compound; case; method; remark; d_min(N_ads-Hf_surf) [Å]; shortest H-bond distance r(H···O), surface-donated [Å]; maximum adsorption-induced Si–O bond length change [Å]; maximum adsorption-induced C–O bond length change [Å]; maximum adsorption-induced Si–C bond length change [Å]
(3-aminopropyl)triethoxysilane adsorbed on amorphous HfO2 with 6.7 OH per nm²; coverage 0.42 per nm², intact; r2SCAN+rVV10; one small patch, and a learned potential made the glass; 2.42; 1.87; 0.023; 0.019; -0.015